Calculated properties

When the protonolysis reaction SiH(CH3)3(g) + CH3SH(g) → Si(CH3)3(SCH3)(g) + H2(g) is calculated with transition-state theory with Eckart tunneling on CCSD(T)//ωB97X-D3(BJ) (remark: the same calculation in ωB97M-V missed its lab check on rates), the log10 of the rate constant in cm³ molecule⁻¹ s⁻¹ (100 °C, high-pressure limit) is -41.0, the log10 of the rate constant in cm³ molecule⁻¹ s⁻¹ (200 °C, high-pressure limit) is -35.4, the log10 of the rate constant in cm³ molecule⁻¹ s⁻¹ (300 °C, high-pressure limit) is -31.6 and the log10 of the rate constant in cm³ molecule⁻¹ s⁻¹ (400 °C, high-pressure limit) is -29.0.
When the gas-phase ligand exchange GaH2(CH3) + AlH3 → GaH3 + AlH2(CH3) is calculated with transition-state theory with Eckart tunneling on PW6B95-D3(BJ)//ωB97X-D3(BJ) (remark: not checked against measurements; overstated, as the saddle lies below the reactants; the pair may be trapped as a complex), the log10 of the rate constant in cm³ molecule⁻¹ s⁻¹ (100 °C, high-pressure limit) is -9.3, the log10 of the rate constant in cm³ molecule⁻¹ s⁻¹ (200 °C, high-pressure limit) is -9.4, the log10 of the rate constant in cm³ molecule⁻¹ s⁻¹ (300 °C, high-pressure limit) is -9.7 and the log10 of the rate constant in cm³ molecule⁻¹ s⁻¹ (400 °C, high-pressure limit) is -10.1.
When the gas-phase silylation RuF5 + SiHCl3 → Ru(SiCl3)F4 + HF is calculated with transition-state theory with Eckart tunneling on ωB97M-V//ωB97X-D3(BJ) (remark: not checked against measurements; a far lower saddle may exist), the log10 of the rate constant in cm³ molecule⁻¹ s⁻¹ (100 °C, high-pressure limit) is -24.6, the log10 of the rate constant in cm³ molecule⁻¹ s⁻¹ (200 °C, high-pressure limit) is -22.7, the log10 of the rate constant in cm³ molecule⁻¹ s⁻¹ (300 °C, high-pressure limit) is -21.3 and the log10 of the rate constant in cm³ molecule⁻¹ s⁻¹ (400 °C, high-pressure limit) is -20.3.
We ran transition-state theory with Eckart tunneling on PW6B95-D3(BJ)//ωB97X-D3(BJ) on the gas-phase silylation Rh(acac)(cod) + SiHCl3 → Rh(SiCl3)(cod) + Hacac (Hacac: acetylacetone (enol), acac: acetylacetonate, cod: 1,5-cyclooctadiene) (remark: not checked against measurements) and found that its log10 of the rate constant in cm³ molecule⁻¹ s⁻¹ (100 °C, high-pressure limit) is -24.4, its log10 of the rate constant in cm³ molecule⁻¹ s⁻¹ (200 °C, high-pressure limit) is -22.4, its log10 of the rate constant in cm³ molecule⁻¹ s⁻¹ (300 °C, high-pressure limit) is -21.0 and its log10 of the rate constant in cm³ molecule⁻¹ s⁻¹ (400 °C, high-pressure limit) is -20.1.
We ran transition-state theory with Eckart tunneling on PBE0-D3(BJ)//ωB97X-D3(BJ) on the gas-phase abstraction Pt(MeCp)(CH3)3 + O → Pt(cyclo[C(CH2)CHCHCHCH])(CH3)3 + OH (remark: not checked against measurements) and found that its log10 of the rate constant in cm³ molecule⁻¹ s⁻¹ (100 °C, high-pressure limit) is -11.1, its log10 of the rate constant in cm³ molecule⁻¹ s⁻¹ (200 °C, high-pressure limit) is -11.4, its log10 of the rate constant in cm³ molecule⁻¹ s⁻¹ (300 °C, high-pressure limit) is -11.5 and its log10 of the rate constant in cm³ molecule⁻¹ s⁻¹ (400 °C, high-pressure limit) is -11.6.
We ran transition-state theory with Eckart tunneling on PBE0-D3(BJ)//ωB97X-D3(BJ) on the gas-phase protolysis NbI5 + CH3CH(CH3)OH → Nb(CH3CH(CH3)O)I4 + HI (remark: the same calculation in ωB97M-V missed its lab check on rates) and found that its log10 of the rate constant in cm³ molecule⁻¹ s⁻¹ (100 °C, high-pressure limit) is -15.5, its log10 of the rate constant in cm³ molecule⁻¹ s⁻¹ (200 °C, high-pressure limit) is -15.6, its log10 of the rate constant in cm³ molecule⁻¹ s⁻¹ (300 °C, high-pressure limit) is -15.6 and its log10 of the rate constant in cm³ molecule⁻¹ s⁻¹ (400 °C, high-pressure limit) is -15.6.
When the vapor-phase conversion of TaI5 to Ta(CH3CH(CH3)O)I4 by protonolysis with CH3CH(CH3)OH (byproduct HI) is calculated with transition-state theory with Eckart tunneling on PW6B95-D3(BJ)//ωB97X-D3(BJ) (remark: the same calculation in ωB97M-V missed its lab check on rates; overstated, as the saddle lies below the reactants), the log10 of the rate constant in cm³ molecule⁻¹ s⁻¹ (100 °C, high-pressure limit) is -14.2, the log10 of the rate constant in cm³ molecule⁻¹ s⁻¹ (200 °C, high-pressure limit) is -14.5, the log10 of the rate constant in cm³ molecule⁻¹ s⁻¹ (300 °C, high-pressure limit) is -14.7 and the log10 of the rate constant in cm³ molecule⁻¹ s⁻¹ (400 °C, high-pressure limit) is -14.8.
We ran transition-state theory with Eckart tunneling on r2SCAN-D4//ωB97X-D3(BJ) on the gas-phase protolysis Hf(N(CH3)2)4 + (CH3)2NNH2 → Hf(CH3N(CH3)NH)(N(CH3)2)3 + HN(CH3)2 (remark: the same calculation in ωB97M-V missed its lab check on rates; overstated, as the saddle lies below the reactants) and found that its log10 of the rate constant in cm³ molecule⁻¹ s⁻¹ (100 °C, high-pressure limit) is -13.7, its log10 of the rate constant in cm³ molecule⁻¹ s⁻¹ (200 °C, high-pressure limit) is -14.3, its log10 of the rate constant in cm³ molecule⁻¹ s⁻¹ (300 °C, high-pressure limit) is -14.6 and its log10 of the rate constant in cm³ molecule⁻¹ s⁻¹ (400 °C, high-pressure limit) is -14.8.